DFT results

Formula; Symmetry; System; Functional; Remark; E_f [eV per atom]
YMnNiGe2; I-4m2; -; r2SCAN; -; -0.7
Ag₂PdSnF₈; P-1; -; SevenNet-0 (machine-learned potential); doubtful: it relaxed to a cell whose proportions differ from the given one's by over 8%; -1.6
Sn₄SbAs₂; I-42m; -; r2SCAN; -; 0.0
Nb₆W; C2/m; -; PET-OMAD-S (machine-learned potential); -; 0.0
ordered Hg₀.₅Zn₀.₅S₀.₅Se₀.₅; Cm; -; PBEsol; -; -0.4
TiSn₃S₃Se₅; Pm; -; r2SCAN+rVV10; doubtful: it includes the strain energy of another functional's geometry; -0.7
Ga₂AlAsTeS₂; Cm; -; MACE-MPA-0 (machine-learned potential); -; -0.5
ordered Sr₀.₇₅Ca₀.₂₅PdAg; Pmm2; -; PBEsol; -; -0.5
LiSrP; P63/mmc; -; PBEsol; -; -1.0
Mo2SSe2Te; Cm; -; rVV10; -; -0.6
ordered ZrS₀.₅Se₁.₅; Pmn2₁; -; rVV10; -; -1.4
MgMnBi₂S₄Cl₂; C2/m; -; HSE06; not the ground state; -1.0
ordered Hf₀.₅Zr₁.₅TiN₂; Cm; -; r2SCAN+rVV10; doubtful: it includes the strain energy of another functional's geometry; -1.7
Sc₂SnN; R-3m; -; r2SCAN+D3(BJ); -; -1.5
Ca₄Fe₄P₄C₃N; I4mm; -; r2SCAN+rVV10; -; -0.5
ZrTi₂Te₆; P-31m; 2D form, thickness 1 layer; LDA; doubtful: it includes the strain energy of another functional's geometry; -0.7